Calculated properties

tetragonal RhPtPb4 in I422, no. 97 by PET-OMAD-S (machine-learned potential) -> Voigt–Reuss–Hill shear modulus 24.78 GPa, Young's modulus (Voigt–Reuss–Hill average) 67.66 GPa, elastic stiffness c11 120.2 GPa, elastic stiffness c12 64.97 GPa, elastic stiffness c13 62.54 GPa, elastic stiffness c33 132.4 GPa